V$_2$Se$_3$Te, 2D slab, biaxial strain ε$_∥$ = -2.4%
functional: PBE
remark: doubtful
work function: 4.85 eV

ReWS$_3$Se, 2D slab, uniaxial strain ε$_{yy}$ = +1.5%, y in-plane and ⊥ shortest lattice vector
functional: rev-vdW-DF2
remark: doubtful
work function: 4.64 eV

RhO2, sheet
functional: PBEsol
work function: 6.89 eV

tantalum disulfide, 2D slab
functional: WC
work function: 5.07 eV

VOBr, sheet
functional: WC
work function: 4.96 eV

MoHfTe$_4$, 2D slab, biaxial strain ε$_∥$ = +1.6%
functional: r²SCAN
remark: doubtful: the cells may differ in a second way, such as a distortion that only some of them made, so their differences needn't come from the stated change
work function: 5.42 eV

HfZrTiSe6, sheet, -2.4% biaxial strain in its plane
functional: PBEsol
work function: 5.33 eV

LiF2, sheet
functional: PBE
work function: 9.85 eV

VAlS$_4$, 2D slab
functional: PBEsol
remark: doubtful
work function: 5.98 eV

Cd$_2$SeTe, 2D slab
functional: PBEsol
work function: 4.73 eV

Pt3Te2, sheet, +1% biaxial strain in its plane
functional: PBE
work function: 4.02 eV

ReSeTe, sheet
functional: PBEsol
remark: doubtful
work function: 4.10 eV

GaSbTe$_3$, 2D slab
functional: HSE06
remark: doubtful: this k-mesh is coarse for a metal
work function: 5.10 eV

carbon, 2D slab
functional: HSE06
remark: doubtful
work function: 4.27 eV

WSeTe, 2D slab
functional: PBEsol
work function: 4.61 eV

TiPtSe2Te2, sheet
functional: PBEsol
remark: doubtful
work function: 4.31 eV